With r²SCAN, we obtain for an In atom (bonded to 5 O; 2.62 Å from the defect) at interstitial H (charge -1; as a hydroxyl; nearest metals Ga at 2.5 Å, Zn at 2.5 Å, In at 2.6 Å, In at 2.6 Å and Zn at 3.3 Å) in amorphous InGaZnO4 (cooled at 3 K/ps) (remark: such values missed their lab check, which had only other elements; a learned potential made the glass; it may ionize in a larger cell; metals trap two of the electrons, and in HSE06 such forms are almost never as stable as charge +1) a ¹¹⁵In nuclear quadrupole coupling constant (C_Q) of -245 MHz and a η (EFG) of 0.87.